DFT results

crystal; space group; system; method; remark; result
ordered ZnS0.75Te0.25; R3m, no. 160; -4.5% uniaxial strain along [0001]; PET-OMAD-S (machine-learned potential); without LO-TO splitting; highest phonon wavenumber at q = 0 (without LO–TO splitting) 353 cm^-1
AgPt4La; F-43m, no. 216; -; DFT-r2SCAN; -; bulk resistivity at room temperature 38.1 uOhm cm
ordered RbCl0.25Br0.75; Pm-3m, no. 221; +1.2% uniaxial strain along [110]; DFT-HSE06; -; "density 3.099 g/cc; nearest-neighbor distance averaged over all atoms 3.450 Å; distance from chlorine to the closest atom in its first coordination shell 3.450 Å; maximum distance from Cl to its first-shell neighbors 3.462 Å; ⟨ε⊥⟩ -0.377 %"
TaVIr2O8; Immm; -1% biaxial strain in the (001) plane; DFT-HSE06; doubtful; mean atomic volume 10.5 A^3/atom
AlZn2MgCa; I-4m2, no. 119; -; DFT (LDA); doubtful: it includes the strain energy of another functional's geometry; formation energy from the elements -0.22 eV per atom
CuIrTi4; P4/mmm, no. 123; -; r2SCAN+SOC; -; calculated electronic band gap 0.00 eV
GaCl3; P-1; -; GW (G₀W₀@r2SCAN); -; calculated electronic band gap 7.43 eV
InCdPSe; R3m, no. 160; -; DFT-PBEsol; -; formation energy from the elements -0.37 eV per atom
In8PdNi3; Pm-3m, no. 221; -; DFT-PBEsol; -; formation energy from the elements -0.22 eV per atom
Pd2NiNb3Ti6; Cmmm, no. 65; +2.25% shear strain between [100] and [001]; DFT-HSE06; -; calculated electronic band gap 0.00 eV
W2Pb3N6; I4/mmm, no. 139; on the lattice of Ca3W2N6; OFR2; -; calculated electronic band gap 0.00 eV
Sn2PbHgTe4; P2/m, no. 10; -; PET-OMAD-S (machine-learned potential); -; "Voigt–Reuss–Hill shear modulus 15.46 GPa; VRH Young's modulus 41.49 GPa; ν_VRH 0.342; longitudinal acoustic velocity (polycrystalline average) 2.865 km s⁻¹; polycrystalline transverse sound velocity 1.404 km s⁻¹; Debye temperature (elastic) 150.1 K"
Ta2HfCN2; Immm, no. 71; -; DFT-PBEsol; -; formation energy from the elements -1.19 eV per atom
ZnRu2V; P4/mmm, no. 123; -1% uniaxial strain along [110]; vdW-DF-cx; -; "density of states N(E) averaged over approximately EF ± 0.2 eV 0.678 states/eV per atom; average band velocity magnitude at EF 3.560 10⁵ m/s; strain energy per atom 1.211 meV per atom; uniaxial normal stress (compression negative) -2.805 GPa"
RaO2; C2/m, no. 12; -; AM05; -; mean atomic volume 17.7 A^3/atom
VTiSi; P4/nmm, no. 129; -; N12; -; minimum optical phonon frequency ω_min at the Γ point (imaginary modes negative) 175.7 cm^-1